Task: estimate the optB86b-vdW result for parallel bilayer MoS₂ on the sliding pathway with initial state AbA BcB and final state AbA CaC (under +1% biaxial strain, stacking listed bottom to top, anions in uppercase) (remark: not checked against measurements).
Answer: peak interlayer shear stress 500 MPa

Q: What does ωB97X-D3(BJ) give for the reactant complex of the gas-phase insertion PtCl2(CO)2 + GeH2 → Pt(GeH2Cl)Cl(CO)2 (singlet)?
A: The Pt-Cl distance (bond that the reaction breaks) is 2.33 Å, the Pt-Cl Mayer bond order (bond that the reaction breaks) is 0.62, the Pt-Ge distance (bond that the reaction forms) is 3.22 Å, the Pt-Ge Mayer bond order (bond that the reaction forms) is 0.13, the Ge-Cl distance (bond that the reaction forms) is 2.52 Å and the Ge-Cl Mayer bond order (bond that the reaction forms) is 0.43.

Task: estimate the HSE06 on r2SCAN geometries result for Sb-doped Zn₂SnO₄ (P₄₁₂₂), 6.25% Sb_Zn, 1.5×10²¹ cm⁻³ (charge-neutral periodic doping, site bonded to 4 oxygen atoms, cell fixed to the undoped r2SCAN lattice, dopant site symmetry 2, no spin-orbit interaction) (remark: this method missed its lab check).
Answer: optical effective mass of the electrons 0.505 m_e and unscreened plasma energy 2.05 eV

Q: What does rev-vdW-DF2//r2SCAN+rVV10 give for the reaction PdBr* + Cl* + HBr(g) → PdBr2* + HCl(g) at a top Pd atom (originally bonded to 4 Cl) on α-PdCl2(110) (1.55 nm² cell) (remark: not checked against measurements)?
A: The reaction energy of the ligand's uptake is -0.28 eV.

Task: estimate the LAK on r2SCAN geometries result for an O atom (bonded to 3 In; to 4 In without the defect; 3.41 Å from the defect) at interstitial H (charge -1; as H on metal; nearest metals In at 1.7 Å, In at 2.5 Å, In at 3.1 Å, In at 3.3 Å and In at 3.4 Å) in amorphous indium-zinc oxide (5:1 In:Zn) (remark: such values missed their lab check; a learned potential made the glass; usually not the lowest form at this charge; includes a lasting rearrangement of the glass).
Answer: quadrupole coupling C_Q of ¹⁷O 3.58 MHz

Q: What does LC-ωPBE-D3(BJ)/SMD//B3LYP-D4 give for Si–N bond cleavage in SiF₃-N(CH₃)₂ (a cluster model of SiCN) by OH⁻ in aqueous solution (3 added explicit waters, c(etchant) = 1 mol/L, along the associative path) (remark: this method missed its lab check)?
A: The Gibbs energy of the reactant complex relative to the separated reactants (25 °C) is 38.3 kJ/mol, the Gibbs energy of the first transition state relative to the separated reactants (Si-O forms and H transfer, 25 °C) is 49.0 kJ/mol, the Gibbs energy of the first intermediate relative to the separated reactants (adduct, 25 °C) is -47.9 kJ/mol, the Gibbs energy of the second transition state relative to the separated reactants (H transfer, 25 °C) is -39.0 kJ/mol, the Gibbs energy of the second intermediate relative to the separated reactants (adduct, 25 °C) is -55.2 kJ/mol and the Gibbs energy of the third transition state relative to the separated reactants (2 H transfers, 25 °C) is -49.5 kJ/mol.

Q: What does HSE give for the V_Si(H)_2 defect near the interface of a SiO₂ overlayer on Si-strained Si₀.₇₅Ge₀.₂₅(001) (Si₀.₇₅Ge₀.₂₅ side of interface 1, d = 3.5 Å) (remark: one site in one model)?
A: The net spin moment (charge state -2) is 0.00 μB.

Task: estimate the r2SCAN on r2SCAN+rVV10 geometries result for the reaction Si-H + H2 → Si-H + H2 of one molecule with one Si-H bond in a-SiCN:H (21 at.% H, Si₄₆N₃₂C₂₆H₂₈) (one site selected for low TS energy, d(Si–H) = 1.49 Å, attacked Si with 1 H, 1 N and 2 C neighbors, leaving H with 1 Si) (remark: not checked against measurements; the glass is a bond-switching model; this glass's gap and easiest reactions may be those of defects).
Answer: energy of the molecule beside the bond before it reacts (relative to the free gas and the empty glass) -0.04 eV

Q: What does HSE06 ΔSCF on r2SCAN+rVV10 geometries give for an F atom (bonded to C; F-C 1.37 Å; one of 3 alike) of intact adsorbed hexafluoroacetylacetone (enol) on bare MgO(100) (coverage 0.71 per nm²) (remark: not checked against measurements; at best metastable, as a reacted form is lower; a bond of the surface opens)?
A: The core-level F 1s binding-energy shift (relative to F bonded to C in gaseous Hhfac, a mean over 3 such atoms) is -2.40 eV.

Q: What does PBEsol + non-self-consistent spin-orbit coupling on rescaled r2SCAN geometries give for a free-standing 1.04 nm thick (111) film of AuAl2 in Fm-3m (9 atomic layers, both faces Al-terminated and cut 0.87 Å above the next Au layer, 300 K, current along [1-21]) (remark: not checked against measurements)?
A: The ballistic conductance per width (Fermi level shifted by -0.2 eV) is 7.39 G₀/nm, the ballistic conductance per width (Fermi level shifted by -0.1 eV) is 7.33 G₀/nm, the ballistic conductance per width (Fermi level shifted by +0.1 eV) is 8.61 G₀/nm and the ballistic conductance per width (Fermi level shifted by +0.2 eV) is 6.95 G₀/nm.

Q: What does r2SCAN on HSE06 geometries give for a pair made of Ge incorporated on the Y sublattice and N incorporated on the O sublattice in cubic Y₂O₃ (charge +3, spin 1/2, on the Y site with 6 O at a mean 2.28 Å, about C1 symmetry, nucleus: O with 1 N at 1.35 Å and 3 Y at 2.42 to 2.69 Å, 1.35 Å from the atom with the most spin) (remark: in a test radical the isotropic part was over 25% off the all-electron value)?
A: The isotropic ¹⁷O hyperfine coupling a is -38.4 MHz and the axial ¹⁷O hyperfine coupling b (A∥ = a + 2b) is -41.2 MHz.

Q: What does HSE give for F on O's site next to F on O's site in α-quartz GeO2 in P3121 (charge +1, spin 1/2, about C1 symmetry) (remark: this charge is never the stable one)?
A: The net spin on all the F atoms is 0.10 electrons, the net spin on all the Ge atoms is 0.56 electrons and the net spin on all the O atoms is 0.34 electrons.

Q: What does ωB97M-V//ωB97X-D3(BJ) give for the protonolysis reaction B(CH₃)₂(NH₂)(g) + NH₃(g) → B(CH₃)(NH₂)₂(g) + CH₄(g)?
A: The reaction enthalpy at 298 K is -89.8 kJ/mol, the Gibbs energy of reaction at 100 °C and 1 bar is -86.4 kJ/mol, the Gibbs energy of reaction at 200 °C and 1 bar is -85.6 kJ/mol, the Gibbs energy of reaction at 300 °C and 1 bar is -84.7 kJ/mol and the Gibbs energy of reaction at 400 °C and 1 bar is -83.9 kJ/mol.

Task: estimate the HSE06 ΔSCF result for an O atom (bonded to 1 In at 2.07 Å, 1 Hf at 2.07 Å and 2 Zn at 2.18 to 2.25 Å; bonded to the added Hf; 2.5 Å into the amorphous InGaZnO4 from the interface) at Hf on Ga's site with added H (charge +2; 2.3 Å into the amorphous InGaZnO4 from the interface) in a stack of a-HfO₂/a-InGaZnO₄ stack (remark: atoms' shifts narrowly missed their lab check; one small model of the interface; includes a wider rearrangement of the stack).
Answer: core-level O 1s binding-energy shift (relative to the same atom without the defect) 0.84 eV

Q: What does binary-encounter-Bethe (BEB) theory on G0W0 levels//ωB97X-D3(BJ) give for gaseous TaF2(NH2) (name: amidodifluorotantalum) (remark: not checked against measurements)?
A: The total electron-impact ionization cross section at 50 eV is 9.66 Å², the total electron-impact ionization cross section at 70 eV is 10.3 Å², the total electron-impact ionization cross section at 100 eV is 10.3 Å², the total electron-impact ionization cross section at 200 eV is 8.57 Å², the total electron-impact ionization cross section at 500 eV is 5.28 Å² and the total electron-impact ionization cross section at 1000 eV is 3.27 Å².

Q: What does HSE06 on r2SCAN geometries give for O on P's site at the perfect screw dislocation in InP in F-43m (Burgers vector 1/2⟨110⟩, line along ⟨110⟩, core structure: glide set, reconstructed with a double period, one defect per 16.7 Å of line) (remark: not checked against measurements)?
A: The most stable charge state (at the core, Fermi level at mid-gap) is 1 e, the most stable charge state (in the bulk, Fermi level at mid-gap) is 1 e, the transition level above the bulk valence band (+1/-1, at the core) is 0.91 eV and the transition level above the bulk valence band (+1/0, in the bulk) is 1.14 eV.

Q: What does r2SCAN on r2SCAN+rVV10 geometries give for the reaction Zn-O + HF → Zn-F + H-O of one molecule with one Zn-O bond in Zn₂SiO₄ (amorphous) (for one 2.05 Å bond chosen as representative, with 4 O around the Zn under attack and 1 Si plus 2 Zn around the leaving O, at 104° and 116° to the bond) (remark: not checked against measurements; a learned potential made the glass; the search is unsure in glasses with a metal)?
A: The energy of the molecule beside the bond before it reacts (relative to the free gas and the empty glass) is -0.13 eV.

Task: estimate the r²SCAN result for an As atom on the Si dangling-bond site, back-bonded to two Si and one O, near the Al₂O₃/Si(001) interface (depth 0.6 Å in the Si, lower (001) face against Al₂O₃, interface 2) (remark: one site in one model; not checked against measurements).
Answer: passivation reaction energy (negative if exothermic) exchanging atoms with grey As and Si (Fermi level at mid-gap of Si) -0.97 eV

Task: estimate the harmonic transition-state theory on optB88-vdW//rev-vdW-DF2 result for the reaction MoCp(CO)2(NO)* → MoCp(CO)2* + NO* on Mo(110) precovered with 4.6 NH per nm² (simulation cell of 1.75 nm² in the surface plane) (remark: the same calculation in rev-vdW-DF2 missed its lab check on clean surfaces' barriers; the saddle has no imaginary mode on a rigid slab; a lower path, on which other bonds change too, may exist; may be too fast, as any rise to the separated fragments isn't counted).
Answer: log10 of the reaction probability per collision from the gas (300 °C, if the layer doesn't block it) 0.0

Task: estimate the r²SCAN result for a (101̄1)-oriented surface of LiNbO₃ in #161 (LiNbO₃-type, stepped cut, 16.9 Å slab, 5.50 × 9.11 Å cell with a 94° angle, one face, highest-lying O atom) (remark: may depend on the slab's thickness; the slab may have begun to change phase, so it may depend on the thickness).
Answer: Bader charge -0.90 e and shortest O-Nb distance 1.703 Å

Q: What does HSE06-D3(BJ)//r2SCAN+rVV10 with a ωB97M-V cluster correction give for the etch step (*Ge)GeBr3 + HBr(g) → *GeH + GeBr4(g) (HBr breaking the last Ge-Ge back bond; once the site has reacted with 2 HBr) on Ge(100)-(2×1), with one Br on each dimer atom (1.28 nm² cell) (remark: r2SCAN+rVV10 missed its lab check on barriers; a barrierless path may exist; a higher saddle may lie on the way; includes the strain of a crowded layer; the saddle covers only a later part of the step)?
A: The activation barrier (from the adsorbed state) is 1.16 eV, the transition-state energy (relative to the separated reactants) is 0.96 eV and the overall barrier (largest rise from any state to a later one, desorption included) is 1.16 eV.

Task: estimate the r2SCAN+rVV10 result for Ni_5 on F-terminated TiN(111), F filling every site of the next N layer (before reaction with the surface) (remark: this method missed its lab check; a larger cell may hold a lower, longer shape; rests on an intact structure that is metastable against reacting with the surface; an idealized termination; the flat form isn't level).
Answer: energy of the heaped or upright form less the flat-lying form -0.69 eV

Q: What does RPBE//rev-vdW-DF2 give for the elementary step cyclo[C(CH₃)(SiCl₃)CHCHCHCH]* → MeCp* + SiCl₃* on ScSi(010) with mixed Sc/Si termination (cell axes ordered c < a < b) (remark: the path may rise further; the barrier may be far too high, as the path may not begin at the reactant's lowest pose; only an estimate, as no saddle converged; the reactant is unbound in this method, so this means little)?
A: The activation barrier from the adsorbed reactant is 0.26 eV.

Task: estimate the HSE result for Pt incorporated on the Hf sublattice in ordered Hf₀.₅Zr₀.₅O₂ in #2 (ordered alloy).
Answer: lowest stable charge -4 e